the reaction SiHCl* → SiH* + Cl* on Si-terminated C54-TiSi2(111) by harmonic transition-state theory on rev-vdW-DF2 (remark: this method missed its lab check on barriers; no saddle, as the path falls straight to the products) -> log₁₀ of the forward rate constant k$_f$ (s⁻¹) at 200 °C 6.9, log₁₀ of the forward rate constant k$_f$ (s⁻¹) at 300 °C 7.8, log₁₀ of the forward rate constant k$_f$ (s⁻¹) at 400 °C 8.4, log10 of the reverse rate constant in s⁻¹ at 300 °C, per site at unit coverages 9.2
C at the Σ5 (210)[001] symmetric tilt grain boundary in fcc Rh, most stable interstitial site, one solute atom per 0.81 nm² by DFT-r2SCAN (remark: this method missed its lab check) -> E$_{seg}$ vs. interstitial solute in bulk Rh (E$_{seg}$ < 0: segregation favored) -1.05 eV
quartz (SiO$_2$) (P3$_2$21), tin dopant on a silicon site paired with an oxygen vacancy, charge +2, atom: O with 1 Si at 1.63 Å and 1 Sn at 1.93 Å, 1.9 Å from the defect by r2SCAN ΔSCF (remark: such values missed their lab check; an unsure alignment) -> O 1s core-level shift relative to the perfect crystal 0.99 eV, initial-state O 1s binding-energy shift with respect to the pristine crystal 1.74 eV
the aqueous cleavage of the Si-O bond of Si(OH)2F-OSiH3 (a cluster model of SiO2) by F⁻, 3 further explicit waters, etchant at 1 mol/L, associative path by PBE0-D3(BJ)/SMD//B3LYP-D4 (remark: this method missed its lab check) -> Gibbs free energy barrier at 25 °C (largest rise from the reactants or any preceding minimum) 58.6 kJ mol⁻¹, base-10 logarithm of the per-bond Eyring rate in s⁻¹ at 25 °C and an etchant concentration of 1 mol L⁻¹ 2.5
amorphous InGaZnO4, O atom (bonded to 1 Ga and 3 Zn; 3.97 Å from the defect) at interstitial H (charge +1; as a hydroxyl; nearest metals Zn at 2.4 Å, Zn at 2.5 Å, Zn at 2.5 Å, In at 2.7 Å and Ga at 2.9 Å) by HSE06 on r2SCAN geometries (remark: such values missed their lab check; a learned potential made the glass) -> ¹⁷O quadrupole coupling C_Q (eQV_zz/h) -2.56 MHz
non-crystalline Si$_3$N$_4$ with 4.3 surface NH$_2$ and 4.3 surface NH per square nanometer, reaction N-H* + Hf(NMe2)4 → N-Hf(NMe2)3* + HNMe2 (Hf(NMe2)4 = tetrakis(dimethylamido)hafnium), 1.16 nm² cell, gas at 10 Pa by transition-state theory on HSE06-D3(BJ)//r2SCAN+rVV10 (remark: r2SCAN+rVV10 missed its lab check on sticking probabilities; crowded by its periodic images; includes a surface proton's move; its edge-sharing tetrahedra may be unusually reactive; one patch of a glass that a learned potential made; the adsorbed molecule has a nearly broken bond; the slab has a lower form) -> log10(r$_{net}$ / s⁻¹) per site at 150 °C, competing reactions neglected 3.8, log10(r$_{net}$ / s⁻¹) per site at 250 °C, competing reactions neglected 2.1, log10(r$_{net}$ / s⁻¹) per site at 350 °C, competing reactions neglected 0.7, log10(r$_{net}$ / s⁻¹) per site at 450 °C, competing reactions neglected -0.3
benzaldehyde adsorbed on bare TiN(100), coverage 0.86 per nm², intact by r2SCAN+rVV10 -> sum of the net atomic Bader charges over the adsorbate -1.15 e, change in surface work function due to the adsorbate 0.57 eV
the reaction CH3CHCH* → CH3CCH* + H* on Co/Si-terminated CoSi2(110) by rev-vdW-DF2 -> TS C···H distance (bond cleavage) 1.42 Å, TS imaginary mode frequency with a frozen slab (absolute value) 432 1/cm, q$_{ads}$(TS), net Bader charge -1.42 e, zero-point energy correction to the forward activation energy -0.14 eV
amorphous oxide with a metal composition of In:Ga:Zn = 2:1:2, Zn atom (bonded to 5 O; 3.82 Å from the defect) at interstitial H (charge -1; as H on metal; nearest metals Zn at 1.5 Å, Zn at 1.9 Å, Zn at 2.3 Å, In at 2.7 Å and Zn at 3.3 Å) by DFT-r2SCAN (remark: such values missed their lab check; a learned potential made the glass; usually not the lowest form at this charge; includes a lasting rearrangement of the glass) -> ⁶⁷Zn NMR quadrupolar coupling parameter C_Q -17.7 MHz, η$_Q$ 0.64
reaction Ir(cod)* → Ir(cyclo[CCH2CH2CHCHCH2CH2CH])* + H* on Ir(211), cod: 1,5-cyclooctadiene by rev-vdW-DF2 (remark: this method puts whole depositions too far uphill) -> reaction energy relative to isolated adsorbed species, without coadsorbate interactions -0.63 eV
ordered Sc$_{0.125}$Al$_{0.875}$N (Cm), tin dopant on a scandium site, an ordered alloy, with the pure elements as reservoirs by DFT-HSE06 (remark: a hybrid suits this metal reservoir poorly; not checked against measurements) -> defect formation energy E^f for a mid-gap Fermi level 3.88 eV, ground-state defect charge for E$_F$ − E$_V$ = E$_g$/2 1 e, charge-state +1 formation energy (E$_F$ at the VB maximum) 1.19 eV, charge-state -1 formation energy (E$_F$ at the VB maximum) 10.54 eV
Al(CH$_3$)Cl$_2$* → Al(CH$_3$)Cl* + Cl* on Co(0001) by harmonic transition-state theory on RPBE//rev-vdW-DF2 (remark: an earlier saddle may be higher; a reactant or product has no intact minimum; further bonds break past the saddle) -> log10 of the reverse rate constant in s⁻¹ at 300 °C, per site at unit coverages 10.9
orthorhombic-phase (100) Hf$_{0.5}$Zr$_{0.5}$O$_2$ on top of a-SiO$_2$, Si atom (bonded to 3 O at 1.62 Å and 1 Si at 2.41 Å; 1.3 Å from the defect's centre; 3.1 Å into the amorphous SiO2 from the interface) at an O vacancy (charge 0; 2.1 Å into the amorphous SiO2 from the interface) in a stack by r2SCAN ΔSCF on HSE06 geometries (remark: atoms' shifts narrowly missed their lab check; one small model of the interface; the alloy is an ordered stand-in; the frozen core made Si's shifts 12% too large in test molecules) -> Si 2p CLS vs. the same atom with the defect absent -0.59 eV
SiH(NMe2)3 adsorbed on hydroxylated hexagonal La2O3(0001), with 10.0 OH per nm², coverage 0.83 per nm², intact by r2SCAN+rVV10 (remark: one of several forms of this termination; the surface is metastable, as it has a lower form) -> E$_{def}$,surf 0.69 eV, energy cost of distorting the adsorbate from its free geometry to its adsorbed geometry 2.90 eV, interaction energy of the deformed adsorbate and surface -4.52 eV, nonlocal dispersion component of E$_{ads}$ -0.68 eV
Si(111):Cl (1 Cl per top Si) after Cl → F exchange at 5.2 sites/nm², recoil ejection of F from the surface, kick along the outward normal to the F atom, which has 1 F-Si bond to the surface and lies 0.45 Å below the highest atom, 1.15 nm² cell at 0 K, one trajectory after a recoil of 6.719 eV by r2SCAN molecular dynamics -> outward normal displacement of F at t = 6.86 fs 0.53 Å, outward normal displacement of F at t = 15.32 fs 1.06 Å, outward normal displacement of F at t = 24.36 fs 1.50 Å, outward normal displacement of F at t = 38.51 fs 2.03 Å, outward normal displacement of F at t = 56.6 fs 2.56 Å
gas-phase dissociative electron attachment e⁻ + Ti(vinyl)4 → Ti(vinyl)3 + C2H3⁻ by r2SCAN-D4//ωB97X-D3(BJ) (remark: not checked against measurements) -> thermochemical threshold at 0 K 2.09 eV